At the B3LYP-D4/C-PCM level, the second intermediate in the aqueous cleavage of the Si-O bond of Si(OSiH3)2(OH)-OH (a cluster model of SiO2) by H3PO4 (3 further explicit waters, etchant at 1 mol/L, associative path; at this point: adduct) shows an interatomic distance r(Si-O) for the bond to the departing group of 1.924 Å. According to r²SCAN, the N interstitial in ordered Ge0.25Si0.75 (P-4m2) (an ordered alloy) has a nearest-neighbour N–Si distance, charge state +1 of 1.72 Å, a nearest-neighbour N–Si distance, charge state 0 of 1.74 Å and a nearest-neighbour N–Si distance, charge state -1 of 1.64 Å. At the ωB97M-V/SMD//B3LYP-D4 level, the third transition state for cleavage of the Ga–P bond in the GaP cluster model Ga(OH)2(H2O)-PH2 by HF2⁻ in aqueous solution (3 further explicit waters, etchant at 1 mol/L, a path on which the metal first binds the new group; at this point: Ga-P breaks) shows a Ga-P WBO (bond to leaving group) of 0.23, a partial charge on the central Ga from IAO population analysis of 1.31 e and an IAO charge on the leaving P of 0.13 e. According to rev-vdW-DF2//r2SCAN+rVV10, the reaction Si2H6(g) → Si2H5* + H* (dissociative adsorption) at the two atoms of one dimer (bare Si and bare Si) on clean silicon (001) 2×1 surface with one antimony atom just beneath the site (2.36 nm² cell) (remark: not checked against measurements; its electronic state is in doubt) has an E_ads of the unreacted molecule (negative = bound) of -0.57 eV. According to r2SCAN+rVV10 on rev-vdW-DF2 geometries, an ordered monolayer of the aminosilane C6H17NSi (O-H* + R-SiMe2(NMe2) → O-SiMe2R* + HNMe2, R = ethyl) on α-cristobalite SiO2(101) with 4.9 single silanols per nm² (2.45 molecules per nm², 2 per cell) (remark: this kind of calculation missed its lab check; such changes were mostly too negative) has a coating-induced vacuum level shift without band bending of -0.81 eV. According to HSE06 ΔSCF on r2SCAN geometries, an O atom (neighbours Ga at 1.79 Å (which has 4 O), Ga at 1.79 Å (4 O); 2.98 Å from the defect) at an O vacancy (charge +2; the missing O was bonded to 2 In and 2 Zn; nearest metals Zn at 2.3 Å, Zn at 3.1 Å, In at 3.1 Å and In at 3.2 Å) in underdense amorphous InGaZnO4 of density 5.24 g/cm³ (remark: not checked against measurements; a learned potential made the glass; without the cell's charged background, about 0.2 eV higher per unit of positive charge) has a ΔE_B(O 1s) with respect to the pristine-film O average of -0.55 eV. According to LAK on r2SCAN geometries, a Zn atom (bonded to 4 O; 3.72 Å from the defect) at an O vacancy holding one H (charge -1; as H on metal; the missing O was bonded to 1 Ga and 3 Zn; nearest metals Ga at 1.7 Å, Zn at 2.0 Å, Zn at 2.7 Å, Zn at 3.1 Å and Zn at 3.2 Å) in non-crystalline In–Ga–Zn oxide with [In]:[Ga]:[Zn] = 1:3:6 (remark: such values missed their lab check; a learned potential made the glass; it may ionize in a larger cell; metals trap two of the electrons, and in HSE06 such forms are almost never as stable as charge +1; the sign means little, as η is near 1) has a ⁶⁷Zn quadrupole coupling C_Q (eQV_zz/h) of 32.9 MHz. At the r2SCAN-D4/SMD//B3LYP-D4 with no outer waters and a literature proton hydration energy level, the reaction [Ru(C2H5O7P2)(H2O)4](aq) ⇌ [Ru(C2H5O7P2)(OH)(H2O)3]⁻(aq) + H⁺(aq) (ligand, in any protonation state: 1-hydroxyethane-1,1-diphosphonate) (remark: the same calculation in ωB97M-V/SMD missed its lab check; the method's mean absolute error on like measurements is 4.0 log units) shows an acid dissociation exponent at 25 °C of 2.3. At the RPBE//rev-vdW-DF2 level, CH overlayer on W(110) (1.14 nm² cell) shows an adsorbate formation energy averaged over the layer, 14.1 nm⁻², with chemical potentials set by CH4(g) and H2(g) of 1.42 eV. At the RPBE//rev-vdW-DF2 level, the reaction TiI4* + Si* → TiI3* + SiI* on Si/Ti-terminated C54-TiSi2(131) (axes a < b < c) (remark: this method puts whole depositions too far uphill; the surface itself rearranges) shows a reaction energy with each species adsorbed separately of 0.44 eV. According to RPBE//r2SCAN+rVV10, the etch step *RuOF2 + *F → RuOF3(g) (the Ru is an adatom, and takes F from the terrace) on Ru(0001) with its terrace covered by 1.0 F per nm² (1.01 nm² cell) (remark: not checked against measurements; a structure isn't fully relaxed; its electronic state is in doubt) has an E_act of 0.57 eV and a reverse activation energy from an intermediate of 0.04 eV. According to r2SCAN+rVV10, a free-standing (112) slab of tetragonal (P42/nmc) HfO2 with 8 cation layers (indexed on a 3.6 × 3.6 × 5.2 Å cell, bare) (remark: not checked against measurements; it may have no barrier to the lower form; only metastable; the k-mesh can miss a band edge) has a surface ionization potential on the side where the vacuum level lies higher of 5.60 eV, an ionisation energy I measured to the lower of the slab's two vacuum levels of 5.58 eV, an electron affinity (E_vac − E_C), higher-E_vac face of 1.57 eV, an E_EA on the low-vacuum-level side of the slab of 1.55 eV and a calculated bandgap energy (counting any surface states) of 4.03 eV. According to ωB97M-V//r2SCAN+rVV10 with a CCSD(T) cluster correction, the etch step (*N)SiF3 + *Si-F → *N-*Si + SiF4(g), where the two that stay were already bonded before the step (SiF4 leaving, with a neighbour's F; once the site has reacted with 2 HF) on F/NH-terminated β-Si3N4(0001) (6.0 F/nm², 6.0 NH/nm²) (1.50 nm² cell) (remark: r2SCAN+rVV10 missed its lab check on barriers; a higher saddle may lie on the way; the saddle covers only part of the step) has an E_act of 2.80 eV and an overall activation barrier including product desorption (maximum energy increase from any state to a subsequent one) of 3.18 eV. According to RPBE on rescaled rev-vdW-DF2 geometries, As in place of one Pt atom 1.0 Å below the Si-terminated PtSi(011) surface (axes b < a < c, As relaxes off the site) (remark: the same calculation in rev-vdW-DF2 missed its lab check on pure metals) has a substitution energy E_sub with AsH3 gas minus 3/2 H2 as the As reservoir and solid Pt as the Pt reservoir of 1.05 eV and an energy of segregation from the corresponding site 4.0 Å deep to this site (negative if favorable) of -1.71 eV. According to HSE06-D3(BJ) on r2SCAN+rVV10 geometries, an antiparallel bilayer of PtSe2 on ZrS2 in AbC CbA stacking (sites lettered from the bottom, anions in capitals, strained to a common lattice) (remark: not checked against measurements; sensitive to the layer spacing, which this method didn't relax) has an E − E(AbC AcB) of 128.71 meV per unit cell. According to transition-state theory on r2SCAN+rVV10, the reaction Si-O + H2O → Si-OH + H-O of one molecule with one Si-O bond in amorphous Si4O5N2 (at one 1.64 Å bond picked for a low transition state, with the attacked Si bonded to 3 O and 1 N, and the leaving O to 2 Si at an angle of 94° to the bond) (remark: not checked against measurements; a learned potential made the glass; no tunnelling or back reaction) has a log10 of the frequency factor in s⁻¹ at 25 °C, zero-point term included of 13.2, a lg k at 400 °C (rate constant k in s⁻¹, reactant molecule already beside the bond) of 6.4, a reaction rate per bond at 400 °C in equilibrium with a gas reservoir at 1 bar (log10 of the value in s⁻¹) of 3.6, a log10 of the frequency factor in s⁻¹ at 400 °C, zero-point term included of 12.2, a lg k at 900 °C (rate constant k in s⁻¹, reactant molecule already beside the bond) of 8.5 and a reaction rate per bond at 900 °C in equilibrium with a gas reservoir at 1 bar (log10 of the value in s⁻¹) of 4.4. According to ωB97X-D3(BJ), the gas-phase ligand exchange Pt(MeCp)(CH3)3 + Si2H6 → PtH(MeCp)(CH3)2 + CH3SiH2SiH3 has a length of the newly formed Pt–H bond in the first product of 1.54 Å, a first-product Mayer bond order for the newly created Pt–H bond of 0.87, a Hirshfeld charge q(Pt) in the first product of 0.41 e, a length of the newly formed Si–C bond in the second product of 1.88 Å, a MBO(Si–C) for the new bond in the second product of 1.11 and a reaction-site Si charge in product 2 (Hirshfeld partitioning) of 0.23 e. At the r2SCAN-D4//ωB97X-D3(BJ) level, the gas-phase dissociative ionization e⁻ + RhMeF2 → RhF2 + CH3⁺ + 2 e⁻ (remark: not checked against measurements) shows a thermochemical threshold at 0 K of 12.24 eV. At the HSE06-D3(BJ)//r2SCAN+rVV10 level, the reaction GeH4(g) → GeH3* + H* (dissociative adsorption) at facing atoms of two dimer rows (bare Si and bare Si) on clean Si(001)-2×1 (2.36 nm² cell) (remark: not checked against measurements; a state with two lone dangling bonds may have a lower, spin-polarized form) shows an E(product) − E(separated reactants) of -2.16 eV. According to PBE0-D3(BJ)//ωB97X-D3(BJ) (ωB97X-V for some structures), the gas-phase protolysis Ni(acac)2 + N2H4 → Ni(NH2NH)(acac) + Hacac (Hacac: acetylacetone (enol), acac: acetylacetonate) (remark: the same calculation in ωB97M-V missed its lab check on transition metals' reaction enthalpies; a ground state's spin is unsure) has an enthalpy of reaction at 298 K of 72.8 kJ mol⁻¹. At the RPBE on rescaled rev-vdW-DF2 geometries level, the (111) face of copper with one bromine atom incorporated substitutionally in its first atomic layer (Br relaxes off the site) (remark: the same calculation in rev-vdW-DF2 missed its lab check on pure metals) shows an E_f(Br_Cu) vs. HBr(g) − 0.5 H2(g) and solid Cu of -0.48 eV and an energy of segregation from the corresponding site 4.1 Å deep to this site (negative if favorable) of -3.15 eV. According to HSE06+rVV10 on r2SCAN+rVV10 geometries, one Pt atom on free-standing pristine monolayer h-BN (remark: not checked against measurements) has a cross-layer diffusion barrier starting at the landing site of 6.11 eV. According to PBEsol + Boltzmann transport with a constant mean free path, Mo2As3 (C2/m) (r2SCAN structure, axes b < c < a) (remark: the same calculation in r2SCAN missed its lab check; a component's sign depends on the scattering that is assumed; so anisotropic that a polycrystal's value can lie far from the mean) has a 295 K ordinary Hall coeff. (low field, avg. over directions, − for electrons, + for holes) of 3.17 ×10⁻¹⁰ m³/C. At the PBEsol on r2SCAN geometries level, slip by 1/3[1-100] on (0001) in Be (P63/mmc) (remark: not checked against measurements) shows an unstable stacking fault energy γ_usf with relaxation only normal to the slip plane of 830 mJ/m² and a generalized stacking fault energy (GSFE) at the end of the slip path, relaxed only normal to the fault plane of 496 mJ/m².